Task: estimate the MACE-MPA-0 (machine-learned potential) result for In substituting for Cu in rhombohedral CuZnSe2 [R3m] (1 in 7).
Answer: energy of substitution -1.47 eV

Q: What does PBEsol give for orthorhombic SrPbCuO3(100) [Imm2] (7.0 Å film)?
A: The density of electronic states g(E) within roughly 0.2 eV on either side of the Fermi level is 0.136 states/eV per atom.